{"compound": "orthorhombic TiCu2Cs2Te4", "space_group": "#21", "method": "r2SCAN+rVV10", "E_form [eV/atom]": -0.87}
{"compound": "orthorhombic GaPd2La", "space_group": "#62", "method": "DFT-r2SCAN", "E_form [eV/atom]": -0.90}
{"compound": "IrB26N27", "space_group": "Cm", "method": "r2SCAN+rVV10", "E_form [eV/atom]": -1.27}
{"compound": "hexagonal PtNi2Y6", "space_group": "#189", "method": "DFT-r2SCAN", "E_form [eV/atom]": -0.45}
{"compound": "rhombohedral AgCs3Se2", "space_group": "#167", "method": "r2SCAN+rVV10", "E_form [eV/atom]": -1.07}
{"compound": "C3O6N8", "space_group": "P21212", "method": "r2SCAN+rVV10", "E_form [eV/atom]": 0.17}
{"compound": "monoclinic Sn8Mg8Sb15Te", "space_group": "#5", "method": "HSEsol", "E_form [eV/atom]": -0.18}
{"compound": "orthorhombic ZnZr3N", "space_group": "#63", "method": "DFT-r2SCAN", "E_form [eV/atom]": -1.02}
{"compound": "tetragonal NiYBN", "space_group": "#129", "method": "r2SCAN+rVV10", "E_form [eV/atom]": -1.25}
{"compound": "cubic InFe3", "space_group": "#221", "method": "DFT-r2SCAN", "E_form [eV/atom]": 0.14}
{"compound": "AgCuInGaTe4", "space_group": "I-4", "method": "r2SCAN+rVV10", "E_form [eV/atom]": -0.31}
{"compound": "cubic NbU3C4", "space_group": "#221", "method": "r2SCAN+rVV10", "E_form [eV/atom]": -0.33}
{"compound": "tetragonal Bi3Ca5O", "space_group": "#140", "method": "r2SCAN+rVV10", "E_form [eV/atom]": -1.55}
{"compound": "monoclinic AlNiCdO4", "space_group": "#15", "method": "DFT-r2SCAN", "E_form [eV/atom]": -1.91}
{"compound": "trigonal Pt8SrBa7Te8O48", "space_group": "#149", "method": "r2SCANh", "E_form [eV/atom]": -1.55}
{"compound": "Ba12Al14O33", "space_group": "I-4", "method": "DFT-r2SCAN", "E_form [eV/atom]": -3.20}
{"compound": "monoclinic SnGe2As3", "space_group": "#12", "method": "optB86b-vdW", "E_form [eV/atom]": -0.02}
{"compound": "orthorhombic Zr2Sr3O7", "space_group": "#68", "method": "r2SCAN+rVV10", "E_form [eV/atom]": -3.53}
{"compound": "Ag2HgSnTeSe3", "space_group": "P1", "method": "r2SCAN+rVV10", "E_form [eV/atom]": -0.23}
{"compound": "monoclinic PbS3", "space_group": "#11", "method": "r2SCAN+rVV10", "E_form [eV/atom]": -0.25}
{"compound": "monoclinic tristrontium tungstate (Sr3WO6)", "space_group": "#14", "system": "non-spin-polarized", "method": "r2SCANh", "E_form [eV/atom]": -2.98}
{"compound": "monoclinic PdCd7Hg8O16", "space_group": "#12", "method": "DFT-HSE06", "E_form [eV/atom]": -0.63}
{"compound": "tetragonal BiTl3Te2", "space_group": "#139", "method": "r2SCAN+rVV10", "E_form [eV/atom]": -0.10}
{"compound": "Ti3GaN", "space_group": "Cmcm", "method": "DFT-r2SCAN", "E_form [eV/atom]": -1.18}
{"compound": "Zr3GaO", "space_group": "Cmcm", "method": "r2SCAN+rVV10", "E_form [eV/atom]": -1.54}
{"compound": "cubic Mo2Gd2O7", "space_group": "#227", "method": "DFT-r2SCAN", "E_form [eV/atom]": -2.85}
{"compound": "Y2CSe", "space_group": "R-3m", "method": "DFT-HSE06", "E_form [eV/atom]": -1.34}
{"compound": "orthorhombic Sc5As4Se", "space_group": "#71", "method": "r2SCAN+rVV10", "E_form [eV/atom]": -1.70}
{"compound": "trigonal MgAg2Te2", "space_group": "#164", "method": "r2SCAN+rVV10", "E_form [eV/atom]": -0.42}
{"compound": "tetragonal CuAg2PTe4", "space_group": "#82", "method": "r2SCAN+rVV10", "E_form [eV/atom]": 0.02}
{"compound": "tetragonal Re2NdSi2B", "space_group": "#123", "method": "DFT-r2SCAN", "E_form [eV/atom]": -0.53}
{"compound": "orthorhombic MnCs2As2", "space_group": "#72", "method": "DFT-r2SCAN", "E_form [eV/atom]": -0.54}